Calculated properties

At the DFT-r2SCAN level, Ni$_{9}$N (I4/mmm) shows a density of 8.78 g/cm³, an energy above competing phases of 119 meV/atom, a cohesive energy of 4.55 eV/atom and a states at Fermi level of 0.97 per eV per atom.
At the DFT-r2SCAN level, LaF$_{3}$ (P6$_{3}$/mmc) shows a shear modulus of 35 GPa and a Young's modulus of 96 GPa. In experiments on LaF3 (P-3c1), the shear modulus is 46 GPa and the Young's modulus is 120 GPa.
At the r²SCAN+U level, CaCr$_{2}$O$_{4}$ (Pmmn) shows an energy of formation of -2.70 eV/atom. Experimentally, CaCr2O4 (phase not stated) has a formation enthalpy of -1830 kJ/mol (298 K).
According to r²SCAN+rVV10, Fe$_{2}$Ge (Pbcm) has a density of 8.14 g/cm³, an energy above competing phases of 105 meV/atom, a cohesive energy of 4.61 eV/atom and a states at Fermi level of 0.64 per eV per atom.
According to DFT-HSE06, Cu3NiO5 (P-1) has an energy of formation of -0.66 eV/atom.
At the DFT-r2SCAN level, NaSmUO$_{5}$ (P2$_{1}$/c) shows an energy of formation of -3.23 eV/atom.
According to DFT-r2SCAN, InSi (P$\bar{3}$m1) has a density of 4.73 g/cm³, a cohesive energy of 3.43 eV/atom and a states at Fermi level of 0.15 per eV per atom.
According to r²SCAN+rVV10, In$_{5}$BiSe (P2$_{1}$/m) has a density of 7.07 g/cm³, an energy above competing phases of 91 meV/atom, a cohesive energy of 2.75 eV/atom and a states at Fermi level of 0.31 per eV per atom.